We ran a search for other structures (r²SCANh, from learned potentials' guesses) on Cu$_{3}$LuO$_{3}$ [Im-3] and found that its energy difference E(lowest other structure found) − E(crystal) is -38 meV atom⁻¹. We ran a search for other structures (r²SCAN, from learned potentials' guesses) on Be2TiO4 [Cmce] and found that its energy difference E(lowest other structure found) − E(crystal) is -93 meV atom⁻¹. We ran a search for other structures (r²SCAN, from learned potentials' guesses) on RuCoB$_{2}$ [Pmn2$_{1}$] and found that its energy difference E(lowest other structure found) − E(crystal) is -56 meV atom⁻¹.